Computed values

non-crystalline Zn₀.₇₉Ga₀.₁₃In₀.₀₈O₁.₁₀₅
functional: r²SCAN+rVV10
remark: a learned potential made the glass
average Ga Born effective charge Z*: 2.84 e
average In Born effective charge Z*: 3.09 e
average O Born effective charge Z*: -2.05 e
average Zn Born effective charge Z*: 2.09 e

non-crystalline Al₀.₄O₀.₆, Ni-on-Al substitution (Ni_Al), mean over sites, Fermi level at the valence band's top, against fcc Ni and fcc Al
functional: DFT (r2SCAN)
remark: the same calculation in HSE06 failed its lab check; a learned potential made the glass
ΔEf (charge state +1): 6.03 eV
ΔEf (charge state 0): 6.10 eV
ΔEf (charge state -1): 7.34 eV
ΔEf (charge state -2): 11.66 eV

a-Fe₈₂P₁₈
functional: DFT (r2SCAN)
remark: a learned potential made the glass; some cells are partly ordered
density: 7.17 g/cc

non-crystalline As₃₁Ge₃₈Te₃₁
functional: r²SCAN+rVV10
remark: a learned potential made the glass
harmonic lattice specific heat CV at 100 K: 0.199 J g⁻¹ K⁻¹
harmonic lattice specific heat CV at 150 K: 0.234 J g⁻¹ K⁻¹
harmonic lattice specific heat CV at 200 K: 0.251 J g⁻¹ K⁻¹
harmonic lattice specific heat CV at 250 K: 0.259 J g⁻¹ K⁻¹
harmonic lattice specific heat CV at 300 K: 0.264 J g⁻¹ K⁻¹
harmonic lattice specific heat CV at 400 K: 0.269 J g⁻¹ K⁻¹

non-crystalline Se₄₀Si₂₉Te₃₁
functional: r²SCAN+rVV10
remark: a learned potential made the glass
average Se Born effective charge Z*: -1.25 e
average Si Born effective charge Z*: 2.11 e
average Te Born effective charge Z*: -0.38 e

non-crystalline Sn₀.₇Mg₀.₃O₁.₇
functional: r²SCAN+rVV10
remark: a learned potential made the glass
minimum thermal conductivity κ_min at 300 K from the Cahill model: 1.0 W/mK
glass-limit thermal conductivity from Cahill's formula for T ≫ ΘD: 1.2 W/mK
P-wave velocity VP: 5.62 km/s
shear wave velocity: 2.93 km/s

non-crystalline Sn₀.₃₃₃₃O₀.₆₆₆₇, interstitial Mg (Mgᵢ), mean over sites
functional: DFT (r2SCAN)
remark: the same calculation in HSE06 failed its lab check; a learned potential made the glass; only 3 of 6 sites gave a value
(2+/0) CTL above the VBM: 1.70 eV

non-crystalline Si₀.₅₂B₀.₃₄Mg₀.₁₄O₁.₆₉
functional: r²SCAN+rVV10
remark: a learned potential made the glass
electronic dielectric constant εel: 2.27
static relative permittivity: 4.70

amorphous Ge7Te54S39
functional: r²SCAN+rVV10
remark: a learned potential made the glass; its conductivities tend to be high
minimum thermal conductivity κ_min at 300 K from the Cahill model: 0.26 W/mK
glass-limit thermal conductivity from Cahill's formula for T ≫ ΘD: 0.26 W/mK
P-wave velocity VP: 2.27 km/s
shear wave velocity: 1.22 km/s

non-crystalline Al₀.₂₅Hf₀.₁₂₅O₀.₆₂₅, Ni-on-Al substitution (Ni_Al)
functional: hybrid DFT (HSE06)
remark: this method missed its lab check; a learned potential made the glass; only 2 of 6 sites gave a value
σ of the vertical level E − EV over sites, q = 0 → +1: 0.21 eV

non-crystalline LaOxNy (N/(N+O) = 0.21)
functional: r²SCAN+rVV10
remark: a learned potential made the glass
minimum thermal conductivity κ_min at 300 K from the Cahill model: 0.61 W/mK
glass-limit thermal conductivity from Cahill's formula for T ≫ ΘD: 0.64 W/mK
P-wave velocity VP: 4.07 km/s
shear wave velocity: 2.04 km/s

non-crystalline Ag₅Sb₃₉Se₅₆
functional: r²SCAN+rVV10
remark: a learned potential made the glass
harmonic lattice specific heat CV at 100 K: 0.200 J g⁻¹ K⁻¹
harmonic lattice specific heat CV at 150 K: 0.227 J g⁻¹ K⁻¹
harmonic lattice specific heat CV at 200 K: 0.239 J g⁻¹ K⁻¹
harmonic lattice specific heat CV at 250 K: 0.245 J g⁻¹ K⁻¹
harmonic lattice specific heat CV at 300 K: 0.249 J g⁻¹ K⁻¹
harmonic lattice specific heat CV at 400 K: 0.252 J g⁻¹ K⁻¹

non-crystalline Ge₂₁S₆₁Si₁₈
functional: r²SCAN+rVV10
remark: a learned potential made the glass; this method failed its lab check; its conductivities tend to be low
Allen–Feldman thermal conductivity κAF at T = 100 K: 0.173 W/mK
Allen–Feldman thermal conductivity κAF at T = 150 K: 0.196 W/mK
Allen–Feldman thermal conductivity κAF at T = 200 K: 0.208 W/mK
Allen–Feldman thermal conductivity κAF at T = 250 K: 0.215 W/mK
Allen–Feldman thermal conductivity κAF at T = 400 K: 0.226 W/mK
Allen–Feldman thermal conductivity κAF at T = 500 K: 0.228 W/mK

non-crystalline Ge₇S₇Sb₃₀Se₅₆
functional: r²SCAN+rVV10
remark: a learned potential made the glass
density: 4.935 g/cc
elastic modulus (E): 21.145 GPa
average coordination number Z: 2.633
avg. bond length: 2.575 Å
ΔEf: -0.193 eV per atom

non-crystalline Ge₃₂S₅Se₆₃
functional: r²SCAN+rVV10
remark: a learned potential made the glass
harmonic lattice specific heat CV at 500 K: 0.326 J g⁻¹ K⁻¹
harmonic lattice specific heat CV at 600 K: 0.329 J g⁻¹ K⁻¹

non-crystalline Si₀.₅Al₀.₂₁La₀.₁₇Sr₀.₁₂O₁.₆₉
functional: r²SCAN+rVV10
remark: a learned potential made the glass
harmonic lattice specific heat CV at 500 K: 0.689 J g⁻¹ K⁻¹
harmonic lattice specific heat CV at 600 K: 0.725 J g⁻¹ K⁻¹